Simulation summary

Calculations on YAl (Cmcm) with r2SCAN meta-GGA yield a volume per atom of 25 Å³/atom.
With r2SCAN+rVV10, we obtain for orthorhombic WNbCl$_6$F$_2$ (Imm2) a volume per atom of 23 Å³/atom.